Computed values

Q: What does r2SCAN+rVV10 give for Be-doped polar orthorhombic ZrO₂ (Pca2₁) with Be on 3.12% of cation sites and charge-compensating vacancies on 1.56% of O sites (film orientation (111), biaxial strain +2%, alloy model: one Zr₃₁BeO₆₃ SQS, domain state: single, tensor axes: 1 = long axis, 3 = P direction from the fluorite reference)?
A: The clamped-ion piezoelectric constant e33 is 0.57 C/m², the internal-strain part of the piezoelectric constant e33 is -2.58 C/m² and the clamped-ion elastic constant C33 is 418 GPa.

Q: What does r2SCAN+rVV10 give for B-doped polar orthorhombic HfO₂ (Pca2₁) with B on 12.5% of cation sites and charge-compensating vacancies on 3.12% of O sites (mechanically free, single Hf₂₈B₄O₆₂ SQS, monodomain, long axis as 1, polarization as 3, sign of P taken from the fluorite reference)?
A: The clamped-ion piezoelectric constant e33 is 0.44 C/m², the internal-strain part of the piezoelectric constant e33 is -1.32 C/m² and the clamped-ion elastic constant C33 is 471 GPa.

Q: What does r2SCAN+rVV10 give for wurtzite Ga₀.₇₅Sc₀.₂₅N with 16.7% B on the cation sublattice (cell and ions relaxed to zero stress, one Ga₂₈Sc₁₂B₈N₄₈ SQS cell, single ferroelectric domain)?
A: The clamped-ion piezoelectric constant e33 is -0.86 C/m², the internal-strain part of the piezoelectric constant e33 is 2.36 C/m² and the clamped-ion elastic constant C33 is 406 GPa.

Task: estimate the r2SCAN+rVV10 result for wurtzite Al₀.₇₅Sc₀.₂₅N with 8.33% La on the cation sublattice (cell and ions relaxed to zero stress, one Al₃₂Sc₁₂La₄N₄₈ SQS cell, single ferroelectric domain).
Answer: clamped-ion piezoelectric constant e33 -0.56 C/m², internal-strain part of the piezoelectric constant e33 2.82 C/m² and clamped-ion elastic constant C33 362 GPa

Q: What does r2SCAN+rVV10 give for Mg-Si co-doped wurtzite GaN with 16.7% Mg and 16.7% Si on the cation sites ((0001) film, biaxial strain ε = -2%, one Ga₃₂Mg₈Si₈N₄₈ quasirandom cell, no domain walls)?
A: The clamped-ion piezoelectric constant e33 is -0.78 C/m², the internal-strain part of the piezoelectric constant e33 is 1.42 C/m² and the clamped-ion elastic constant C33 is 498 GPa.

Q: What does r2SCAN+rVV10 give for Zn-Ta co-doped wurtzite AlN with 16.7% Zn and 8.33% Ta on the cation sites (cell and ions relaxed to zero stress, one Al₃₆Zn₈Ta₄N₄₈ SQS cell, single ferroelectric domain)?
A: The clamped-ion piezoelectric constant e33 is -0.60 C/m², the internal-strain part of the piezoelectric constant e33 is 2.15 C/m² and the clamped-ion elastic constant C33 is 450 GPa.

Q: What does r2SCAN+rVV10 give for wurtzite GaN with Ca on 25% of the cation sites and Ti on 25% of the cation sites (stress-free, one quasi-random Ga24Ca12Ti12N48 cell, single domain)?
A: The clamped-ion piezoelectric constant e33 is -0.85 C/m², the internal-strain part of the piezoelectric constant e33 is 2.36 C/m² and the clamped-ion elastic constant C33 is 324 GPa.

Task: estimate the r2SCAN+rVV10 result for wurtzite AlN with 41.7% Sc on the cation sublattice ((0001) film, biaxial strain ε = -1%, one Al₂₈Sc₂₀N₄₈ quasirandom cell, no domain walls) (remark: functionals disagree widely).
Answer: clamped-ion piezoelectric constant e33 -0.58 C/m² and internal-strain part of the piezoelectric constant e33 3.00 C/m²

Task: estimate the r2SCAN+rVV10 result for polar orthorhombic (Pca21) HfO2 with Sr on 6.25% of the cation sites and compensating vacancies on 3.12% of the O sites ((001) film at -2% biaxial strain, one quasi-random Hf30Sr2O62 cell, single domain, axis 1 the long one and 3 along the polarization as counted from fluorite).
Answer: clamped-ion piezoelectric constant e33 0.56 C/m², internal-strain part of the piezoelectric constant e33 -1.53 C/m² and clamped-ion elastic constant C33 442 GPa

Task: estimate the r2SCAN+rVV10 result for AlN (wurtzite), La content 16.7% of all cation sites, adjacent basal planes filled in turn by La (σ = 0, Al₄₀La₈N₄₈ supercell, monodomain).
Answer: clamped-ion piezoelectric constant e33 -0.56 C/m², internal-strain part of the piezoelectric constant e33 1.90 C/m² and clamped-ion elastic constant C33 392 GPa

Task: estimate the r2SCAN+rVV10 result for wurtzite GaN with Mg on 8.33% of the cation sites and Zr on 8.33% of the cation sites ((0001) film at +2% biaxial strain, one quasi-random Ga40Mg4Zr4N48 cell, single domain).
Answer: clamped-ion piezoelectric constant e33 -0.76 C/m², internal-strain part of the piezoelectric constant e33 2.34 C/m² and clamped-ion elastic constant C33 391 GPa

Task: estimate the r2SCAN+rVV10 result for wurtzite GaN with 20.8% Sc on the cation sublattice (cell and ions relaxed to zero stress, one Ga₃₈Sc₁₀N₄₈ SQS cell, single ferroelectric domain).
Answer: clamped-ion piezoelectric constant e33 -0.89 C/m², internal-strain part of the piezoelectric constant e33 2.21 C/m² and clamped-ion elastic constant C33 395 GPa

Task: estimate the r2SCAN+rVV10 result for polar orthorhombic (Pca21) Hf0.5Zr0.5O2 with Al on 3.12% of the cation sites, Sc on 3.12% of the cation sites and compensating vacancies on 1.56% of the O sites (stress-free, one quasi-random Hf15Zr15AlScO63 cell, single domain, axis 1 the long one and 3 along the polarization as counted from fluorite).
Answer: clamped-ion piezoelectric constant e33 0.59 C/m², internal-strain part of the piezoelectric constant e33 -2.05 C/m² and clamped-ion elastic constant C33 439 GPa

Task: estimate the r2SCAN+rVV10 result for wurtzite ZnO with 16.7% Mg on the cation sublattice ((0001) film, biaxial strain ε = -3%, one Zn₄₀Mg₈O₄₈ quasirandom cell, no domain walls).
Answer: clamped-ion piezoelectric constant e33 -0.65 C/m², internal-strain part of the piezoelectric constant e33 1.66 C/m² and clamped-ion elastic constant C33 358 GPa

Q: What does r2SCAN+rVV10 give for wurtzite AlN with 8.33% B on the cation sublattice ((0001) film, biaxial strain ε = +2%, one Al₄₄B₄N₄₈ quasirandom cell, no domain walls)?
A: The clamped-ion piezoelectric constant e33 is -0.34 C/m², the internal-strain part of the piezoelectric constant e33 is 2.22 C/m² and the clamped-ion elastic constant C33 is 456 GPa.

Q: What does r2SCAN+rVV10 give for Mg-Ti co-doped wurtzite AlN with 16.7% Mg and 16.7% Ti on the cation sites ((0001) film, biaxial strain ε = -1%, one Al₃₂Mg₈Ti₈N₄₈ quasirandom cell, no domain walls)?
A: The clamped-ion piezoelectric constant e33 is -0.61 C/m², the internal-strain part of the piezoelectric constant e33 is 2.22 C/m² and the clamped-ion elastic constant C33 is 418 GPa.